- the reaction CH2CH2I* + O* → CH2ICH* + OH* on Mo(110): harmonic transition-state theory on rev-vdW-DF2 (remark: this method missed its lab check on barriers; only an estimate, as no saddle converged; a reactant or product has no intact minimum) log10 of the forward rate coefficient in s⁻¹ per surface site at 200 °C, for unit coverages of the reactants 6.5, log10 of the forward rate coefficient in s⁻¹ per surface site at 300 °C, for unit coverages of the reactants 7.5, log10 of the forward rate coefficient in s⁻¹ per surface site at 400 °C, for unit coverages of the reactants 8.2
- the reaction BHCl* → BCl* + H* on Rh(111): harmonic transition-state theory on r²SCAN+rVV10//rev-vdW-DF2 (remark: the same calculation in rev-vdW-DF2 missed its lab check on barriers; the saddle is mainly another motion than the bond's breaking; the slab's lower magnetic state isn't used) log10 of the forward rate constant in s⁻¹ at 200 °C 12.7, log10 of the forward rate constant in s⁻¹ at 300 °C 12.8, log10 of the forward rate constant in s⁻¹ at 400 °C 12.8, log10 of the reverse reaction rate per site in s⁻¹ at unit coverages and 300 °C 3.8
- reaction Ru(Me-amd)(CO)* → Ru(Me-amd)* + CO* on Ru(10-11), Me-amd: N,N'-dimethylacetamidinate: harmonic transition-state theory on rev-vdW-DF2 (remark: this method missed its lab check on barriers; close to its periodic image, so may depend on the cell's size) log10 of the forward rate constant in s⁻¹ at 200 °C 8.1, log10 of the forward rate constant in s⁻¹ at 300 °C 9.0, log10 of the forward rate constant in s⁻¹ at 400 °C 9.7
- the reaction Ir(EtCp)(CO)2* → Ir(cyclo[C(CHCH3)CHCHCHCH])(CO)2* + H* on Ir(111): harmonic transition-state theory on rev-vdW-DF2 (remark: this method missed its lab check on barriers) log10 of the forward rate constant in s⁻¹ at 200 °C 8.7, log10 of the forward rate constant in s⁻¹ at 300 °C 9.5, log10 of the forward rate constant in s⁻¹ at 400 °C 10.0, log10 of the reverse reaction rate per site in s⁻¹ at unit coverages and 300 °C 3.3, log10 of the fraction of gas-phase collisions with the surface that lead to reaction at 300 °C 0.0
- the reaction SiBrI* → SiBr* + I* on Si/Ti-terminated C54-TiSi2(131) (axes a < b < c): harmonic transition-state theory on RPBE//rev-vdW-DF2 (remark: a bond is so stretched that an adsorbate may be little more than its pieces; a lower path, on which other bonds change too, may exist; the barrier may be far too high, as the path may not begin at the reactant's lowest pose; the path may not begin at the reactant's pose) log10 of the forward rate constant in s⁻¹ at 200 °C 2.5, log10 of the forward rate constant in s⁻¹ at 300 °C 4.3, log10 of the forward rate constant in s⁻¹ at 400 °C 5.6